Simulation summary

| compound | space group | system | functional | result |
|---|---|---|---|---|
| MoWO6 | Pmn2_1, no. 31 | 2D form, 2 ML | HSE06@PBE | theoretical lowest direct band-gap energy E_dir 3.937 eV |
| Hf4Se3S5 | Cm | - | LDA | theoretical VBM–CBM gap 0.48 eV |